Calculated properties

| crystal | symmetry | case | theory | remark | result |
|---|---|---|---|---|---|
| TaWMo2N4 | P-3m1 | neutral H interstitial, 32-atom cell, from the pure elements | DFT (r2SCAN) | - | E_f 1.55 eV |
| Al₃Pd₂Ba | P6/mmm | Ag-for-Pd substitution, on 1 of 12 sublattice sites | DFT (r2SCAN) | - | average DOS within approximately ±0.4 eV of the Fermi level 0.571 states/eV per atom |
| SnGe₁₁ | Pm | Sb-for-Ge substitution (site 1 of 11), on 1 of 44 sublattice sites | DFT (PBEsol) | doubtful | average DOS within approximately ±0.4 eV of the Fermi level 0.111 states/eV per atom |
| Si₃C₂Ge | Cm | - | DFT (PBEsol) | - | ΔEf 0.27 eV/atom |
| SrPdO3 | Cmcm | - | DD-r²SCANH | - | calculated VBM–CBM gap 1.68 eV |
| Ni₂PtCo | P4mm | (110) slab, 5.5 Å thick layer | hybrid DFT (HSE06) | - | work function φ 4.64 eV |
| WMo3S2Te6 | P3m1 | Bi substituting for Te (site 5 of 6), 1 in 18 | optB88-vdW | - | calculated energy gap between occupied and unoccupied states 0.000 eV |
| Zn₃Cu₄ | C2/m | - | WC | - | average DOS within approximately ±0.4 eV of the Fermi level 0.265 states/eV per atom |